Ti9ScN9 (No. 2) by r2SCAN+DMFT at 600 K with no U on the anions -> optical spectral weight ratio SW_DMFT/SW_band (0.5 eV cutoff) 100 %, light transmittance τv (10 nm film, DMFT) 43.5 %, solar absorptance αs of the smooth metallic surface (DMFT) 35 %, absorption coefficient at a wavelength of 633 nm from dynamical mean-field theory 65.8 per μm, R(633 nm) from DMFT 65 %, Eg from paramagnetic DMFT optics 0.0 eV